Computed values

compound, case, theory, remark, result
a 3-atom Al cluster on α-cristobalite SiO2(101) with 4.9 F per nm², lowest heaped or upright form, r²SCAN+rVV10, -, shortest Al-Al distance within the cluster 2.49 Å; shortest distance to a surface F atom 3.45 Å; net Bader charge on the cluster 0.08 e; net Hirshfeld spin moment on the cluster 0.9 μB; adhesion energy against the free cluster frozen in this shape (positive if bound) 0.22 eV
"a 3-atom Al cluster on TiN(111), with a full layer of NH in the places of the next N", lowest heaped or upright form, r²SCAN+rVV10, an idealized termination, shortest Al-Al distance within the cluster 2.66 Å; shortest distance to a surface N atom 1.92 Å; net Bader charge on the cluster 2.93 e; net Hirshfeld spin moment on the cluster 0.0 μB; adhesion energy against the free cluster frozen in this shape (positive if bound) 5.72 eV